Computed values

crystal, symmetry, case, functional, remark, result
Ni2Ge, P6_3/mmc, "Mn-on-Ge substitution, 16.7% Mn substitution", DFT-PBEsol, -, density of states within about 0.4 eV of the Fermi level 0.611 states/eV per atom; spin polarisation near the Fermi level 3.32 %; net spin moment of the cell 4.445 μB; largest spin moment on one atom 3.371 μB
ZrSn3Se8, P2/m, "Al-on-Sn substitution (site 1 of 2), on 1 of 9 sublattice sites", HSE06+D3(BJ), -, density of states within about 0.4 eV of the Fermi level 0.340 states/eV per atom
Mg3Zn3Ga2, Cmcm, -, WC, -, density of states within about 0.4 eV of the Fermi level 0.292 states/eV per atom
CaInN, P4/nmm, -, DFT (LDA), -, density of states within about 0.4 eV of the Fermi level 0.155 states/eV per atom
Y8CuTe4Se3, R-3m, -, DFT-r2SCAN, -, density of states within about 0.4 eV of the Fermi level 0.441 states/eV per atom
CrB-type ScSi, Cmcm, "Bi substituting for Sc, 7.14% Bi", DFT-r2SCAN, -, density of states within about 0.4 eV of the Fermi level 0.482 states/eV per atom
L10 MnAl, -, "Cr-on-Al substitution, on 1 of 16 sublattice sites", r2SCAN+rVV10, doubtful, density of states within about 0.4 eV of the Fermi level 0.538 states/eV per atom; spin polarisation near the Fermi level -40.87 %; net spin moment of the cell 39.79 μB; largest spin moment on one atom 3.185 μB
Ca2Cu3Ge, P6_3/mmc, "Ga-on-Ge substitution, on 1 of 6 sublattice sites", HISS, -, density of states within about 0.4 eV of the Fermi level 0.309 states/eV per atom
V5Mo, P-3m1, "neutral Mo vacancy, 36 atoms per supercell", DFT-PBEsol, -, density of states within about 0.4 eV of the Fermi level 1.427 states/eV per atom
Ca3Ru4Ge4, I-43m, "neutral Ru vacancy, 44-atom cell", N12, -, density of states within about 0.4 eV of the Fermi level 0.517 states/eV per atom
Sc4RuCu2Zn, R-3m, -, OFR2, -, density of states within about 0.4 eV of the Fermi level 0.666 states/eV per atom
Sc3C2Sb, P6_3/mmc, -, r2SCAN-L, -, density of states within about 0.4 eV of the Fermi level 0.560 states/eV per atom